Simulation summary

With DFT (PBEsol), we obtain for nitrogen substituting for oxygen in ZnO (neutral, 1 unpaired electron) (remark: sensitive to a small gap between the defect's levels) a radial force constant k_r between N and each of its 3 nearest Zn neighbours of 7.7 eV/Å² and a k_stretch(N–Zn) for the 4th nearest Zn of 6.7 eV/Å².